Computed values

optB88-vdW run on MoSiGe (No. 153) (remark: doubtful: the gap is so narrow that the bands may be crossed or inverted) finished: computed band-gap energy = 0.04 eV
HSE run on spinel magnesium indium selenide finished: computed minimum direct band gap = 1.822 eV
PET-MAD-S 1.6 (machine-learned potential) run on BeZnSi2Sb4 (I-4) finished: V/N = 26.0 Å³ per atom
r²SCAN run on KSrI3 (No. 63) finished: V/N = 44.2 Å³ per atom
RPA@r²SCAN run on BaPdH6 (R-3m) finished: formation enthalpy = -0.26 eV/atom
B3PW91 run on In3Al2P3As2 (No. 44) finished: computed minimum direct band gap = 1.905 eV
optB88-vdW run on β-tellurium trioxide, biaxially strained by -1.5% in the (11-20) plane finished: strain energy per atom = 4.761 meV atom⁻¹, direction-averaged in-plane stress σ_ip (positive for tension) = -3.982 GPa
HSE run on BaCaAg2Sn2 (No. 5) finished: density of states N(E) averaged over approximately E_F ± 0.4 eV = 0.238 states/eV per atom, highest Gamma-point phonon wavenumber of the calculated cell = 163.5 cm-1
GGA-PBEsol run on Ca10CuAg (No. 139), (110) in-plane biaxial strain of +2.4%, no out-of-plane cell relaxation (remark: without LO-TO splitting) finished: ω_max(Γ) = 177 cm-1
HSE run on SnSi3 (No. 51), uniaxially strained by -3% along [001], zero transverse strain finished: computed band-gap energy = 0.00 eV
DFT-LDA run on Ti3Ru4Ta (No. 47) (remark: doubtful: it includes the strain energy of another functional's geometry) finished: formation enthalpy = -0.64 eV/atom
rMS-RPBEl run on AlB5P5As (Pm), +1% uniaxial strain along [010] finished: V/N = 13.6 Å³ per atom
DFT-LDA run on Mg4CuAg (No. 123) finished: formation enthalpy = -0.12 eV/atom
r²SCAN+rVV10 run on SnMoS4 (Cm) finished: lowest zone-centre optic mode frequency (negative when imaginary) = 57.41 cm-1
GGA-PBEsol run on MgZn3S2Se2 (No. 156), lattice fixed to that of CdZn3S2Se2 (remark: without LO-TO splitting) finished: ω_max(Γ) = 341 cm-1
HSE run on scandium aluminate (No. 11), biaxially strained by -1.5% in the (100) plane finished: computed minimum direct band gap = 6.926 eV